Compound & System & Functional & Result \\
\hline
the third transition state in the aqueous cleavage of the Si-N bond of Si(NH2)3-NHSiH3 (a cluster model of silicon nitride) by NH3 & 3 further explicit waters, etchant at 1 mol/L, associative path; at this point: Si-N breaks and H transfer & ωB97M-V/SMD//B3LYP-D4 & WBI(Si–N_leaving) 0.32; q_IAO(central Si) 1.68 e; leaving N atom charge (IAO) -0.94 e \\
second transition state in the aqueous cleavage of the Si-N bond of Si(OH)3-NH2 (a cluster model of silicon nitride) by two HF & 3 further explicit waters, etchant at 1 mol/L, its parts already together, associative path; at this point: Si-N breaks & ωB97M-V/SMD//B3LYP-D4 & WBI(Si–N_leaving) 0.08; q_IAO(central Si) 1.98 e; leaving N atom charge (IAO) -0.86 e \\
first intermediate in the aqueous cleavage of the Si-N bond of Si(NH2)2F-NHSiH3 (a cluster model of silicon nitride) by acetic acid & 3 further explicit waters, etchant at 1 mol/L, associative path; at this point: adduct & ωB97M-V/SMD//B3LYP-D4 & WBI(Si–N_leaving) 0.80; q_IAO(central Si) 1.82 e; leaving N atom charge (IAO) -1.18 e; Wiberg bond index (WBI) for the new Si-O bond 0.45 \\
second intermediate in the aqueous cleavage of the Si-N bond of SiCl(OH)2-NHSiH3 (a cluster model of nitride with leftover Cl) by water & 3 further explicit waters, in pure water, associative path; at this point: adduct & ωB97M-V/SMD//B3LYP-D4 & WBI(Si–N_leaving) 0.70; q_IAO(central Si) 1.76 e; leaving N atom charge (IAO) -1.15 e \\
the first intermediate in the aqueous cleavage of the Si-N bond of Si(NH2)2F-NHSiH3 (a cluster model of silicon nitride) by water (helped by NH3) & 3 further explicit waters, etchant at 1 mol/L, associative path; at this point: adduct & ωB97M-V/SMD//B3LYP-D4 & WBI(Si–N_leaving) 0.72; q_IAO(central Si) 1.78 e; leaving N atom charge (IAO) -1.18 e; Wiberg bond index (WBI) for the new Si-O bond 0.54 \\
seventh transition state in the aqueous cleavage of the Si-N bond of Si(NHSiH3)F2-NHSiH3 (a cluster model of silicon nitride) by water (helped by H3PO4) & 3 further explicit waters, etchant at 1 mol/L, associative path; at this point: H transfer & ωB97M-V/SMD//B3LYP-D4 & WBI(Si–N_leaving) 0.55; q_IAO(central Si) 1.91 e; leaving N atom charge (IAO) -0.95 e \\
fourth transition state in the aqueous cleavage of the Si-N bond of Si(NH2)3-N(SiH3)2 (a cluster model of silicon nitride) by water (helped by HF) & 3 further explicit waters, etchant at 1 mol/L, associative path; at this point: Si-O forms & ωB97M-V/SMD//B3LYP-D4 & WBI(Si–N_leaving) 0.66; q_IAO(central Si) 1.71 e; leaving N atom charge (IAO) -1.32 e; WBI of the forming Si–O bond 0.22 \\
third intermediate in the aqueous cleavage of the Si-N bond of Si(NH2)2F-NHSiH3 (a cluster model of silicon nitride) by two HF & 3 further explicit waters, etchant at 1 mol/L, its parts already together, associative path; at this point: adduct & ωB97M-V/SMD//B3LYP-D4 & WBI(Si–N_leaving) 0.62; q_IAO(central Si) 1.88 e; leaving N atom charge (IAO) -1.18 e \\